Within r2SCAN meta-GGA, SrTl2 (space group P63/mmc, no. 194) is found to have an interband ε2 (3 eV) of 11 and an interband ε2 (5 eV) of 3.5.

Ca3NiC4 (space group C2/m, no. 12) was studied in r2SCAN meta-GGA, where its interband ε2 (3 eV) equals 4.7 and its interband ε2 (5 eV) equals 4.4.

beta-V2N (space group P-31m) was studied in r2SCAN meta-GGA, where its interband ε2 (3 eV) equals 21 and its interband ε2 (5 eV) equals 8.2.

cubic Laves phase CaNi2 was studied in r2SCAN meta-GGA, where its interband ε2 (0.5 eV) equals 59, its interband ε2 (0.75 eV) equals 55, its interband ε2 (1 eV) equals 47, its interband ε2 (1.25 eV) equals 30, its interband ε2 (1.5 eV) equals 25 and its interband ε2 (2 eV) equals 16.

Sc2NiSi2 (space group P4/mbm, no. 127) was studied in r2SCAN meta-GGA, where its interband ε2 (3 eV) equals 14 and its interband ε2 (5 eV) equals 9.8.

BaPtAgIn (space group R3m) was studied in r2SCAN meta-GGA, where its interband ε2 (3 eV) equals 5.6 and its interband ε2 (5 eV) equals 4.0.

Y3Ga2Si3 (space group Cmcm) was studied in r2SCAN meta-GGA, where its interband ε2 (0.5 eV) equals 62, its interband ε2 (0.75 eV) equals 47, its interband ε2 (1 eV) equals 38, its interband ε2 (1.25 eV) equals 31, its interband ε2 (1.5 eV) equals 23 and its interband ε2 (2 eV) equals 18.

Within r2SCAN meta-GGA, YRh4Ge6 (space group I-42m, no. 121) is found to have an interband ε2 (3 eV) of 19 and an interband ε2 (5 eV) of 11.

Within r2SCAN meta-GGA, La2Pd2Ge3 (space group Cmcm, no. 63) is found to have an interband ε2 (3 eV) of 14 and an interband ε2 (5 eV) of 9.7.

Within r2SCAN+rVV10, Ba2Sr4Sb3O2 (space group I4/mmm) is found to have an interband ε2 (3 eV) of 5.7 and an interband ε2 (5 eV) of 9.1.

NaCl-type YTe was studied in r2SCAN+rVV10, where its interband ε2 (0.5 eV) equals 3.6, its interband ε2 (0.75 eV) equals 2.0, its interband ε2 (1 eV) equals 1.8, its interband ε2 (1.25 eV) equals 1.7, its interband ε2 (1.5 eV) equals 1.9 and its interband ε2 (2 eV) equals 2.5.

Ca4CuIn3 (space group P4/mmm, no. 123) was studied in r2SCAN meta-GGA, where its interband ε2 (0.5 eV) equals 53, its interband ε2 (0.75 eV) equals 21, its interband ε2 (1 eV) equals 11, its interband ε2 (1.25 eV) equals 13, its interband ε2 (1.5 eV) equals 13 and its interband ε2 (2 eV) equals 8.4.

Within r2SCAN meta-GGA, Ta5B2P (space group I4/mcm, no. 140) is found to have an interband ε2 (0.5 eV) of 59, an interband ε2 (0.75 eV) of 51, an interband ε2 (1 eV) of 40, an interband ε2 (1.25 eV) of 33, an interband ε2 (1.5 eV) of 28 and an interband ε2 (2 eV) of 22.

6R-CaGe2 (space group R-3m, no. 166) was studied in r2SCAN meta-GGA, where its interband ε2 (3 eV) equals 22 and its interband ε2 (5 eV) equals 7.8.

Within r2SCAN meta-GGA, Y3Pd2Cu4 (space group C2/m, no. 12) is found to have an interband ε2 (0.5 eV) of 47, an interband ε2 (0.75 eV) of 46, an interband ε2 (1 eV) of 42, an interband ε2 (1.25 eV) of 26, an interband ε2 (1.5 eV) of 18 and an interband ε2 (2 eV) of 9.1.

Within r2SCAN meta-GGA, Y2Pt3Al (space group P63/mmc) is found to have an interband ε2 (3 eV) of 15 and an interband ε2 (5 eV) of 7.3.

ordered Hf0.5Ti0.5Nb7 (space group Cmmm, no. 65) was studied in r2SCAN meta-GGA, where its interband ε2 (3 eV) equals 18 and its interband ε2 (5 eV) equals 17.

YPo (space group Fm-3m, no. 225) was studied in r2SCAN+rVV10, where its interband ε2 (3 eV) equals 4.5 and its interband ε2 (5 eV) equals 11.

NiPdZn6 (space group P4/mmm, no. 123) was studied in r2SCAN meta-GGA, where its interband ε2 (3 eV) equals 12 and its interband ε2 (5 eV) equals 7.4.

Within r2SCAN meta-GGA, HfZrSnN (space group P-6m2, no. 187) is found to have an interband ε2 (3 eV) of 13 and an interband ε2 (5 eV) of 8.7.

Nb13Ru3 (space group Amm2) was studied in r2SCAN meta-GGA, where its interband ε2 (0.5 eV) equals 105, its interband ε2 (0.75 eV) equals 67, its interband ε2 (1 eV) equals 55, its interband ε2 (1.25 eV) equals 47, its interband ε2 (1.5 eV) equals 38 and its interband ε2 (2 eV) equals 30.

ScZrFe4 (space group F-43m, no. 216) was studied in r2SCAN meta-GGA, where its interband ε2 (3 eV) equals 14 and its interband ε2 (5 eV) equals 11.

Within r2SCAN meta-GGA, Sc2NiIr3Si4 (space group P-4m2, no. 115) is found to have an interband ε2 (0.5 eV) of 68, an interband ε2 (0.75 eV) of 68, an interband ε2 (1 eV) of 40, an interband ε2 (1.25 eV) of 33, an interband ε2 (1.5 eV) of 25 and an interband ε2 (2 eV) of 12.

YIr3B4 (space group P63/m, no. 176) was studied in r2SCAN meta-GGA, where its interband ε2 (3 eV) equals 17 and its interband ε2 (5 eV) equals 13.

Within r2SCAN meta-GGA, Rh4PdPt2 (space group R-3m, no. 166) is found to have an interband ε2 (3 eV) of 13 and an interband ε2 (5 eV) of 4.0.

Within r2SCAN meta-GGA, LaNi2RhGa4 (space group R-3m, no. 166) is found to have an interband ε2 (3 eV) of 10 and an interband ε2 (5 eV) of 9.0.

Zr5Rh (space group P4/mmm) was studied in r2SCAN meta-GGA, where its interband ε2 (0.5 eV) equals 111, its interband ε2 (0.75 eV) equals 78, its interband ε2 (1 eV) equals 43, its interband ε2 (1.25 eV) equals 29, its interband ε2 (1.5 eV) equals 24 and its interband ε2 (2 eV) equals 22.

Within r2SCAN+rVV10, Sn3Se2S (space group Immm, no. 71) is found to have an interband ε2 (3 eV) of 19 and an interband ε2 (5 eV) of 4.8.

Within r2SCAN meta-GGA, MgAg2Au (space group F-43m, no. 216) is found to have an interband ε2 (0.5 eV) of 64, an interband ε2 (0.75 eV) of 48, an interband ε2 (1 eV) of 16, an interband ε2 (1.25 eV) of 7.3, an interband ε2 (1.5 eV) of 4.0 and an interband ε2 (2 eV) of 2.0.

In2GaSn (space group P4/mmm, no. 123) was studied in r2SCAN meta-GGA, where its interband ε2 (3 eV) equals 6.0 and its interband ε2 (5 eV) equals 1.3.

ScMnFe4 (space group F-43m, no. 216) was studied in r2SCAN meta-GGA, where its interband ε2 (3 eV) equals 13 and its interband ε2 (5 eV) equals 8.7.

BaSrZn2Si2 (space group P-3m1, no. 164) was studied in r2SCAN meta-GGA, where its interband ε2 (0.5 eV) equals 10, its interband ε2 (0.75 eV) equals 10, its interband ε2 (1 eV) equals 7.0, its interband ε2 (1.25 eV) equals 11, its interband ε2 (1.5 eV) equals 18 and its interband ε2 (2 eV) equals 15.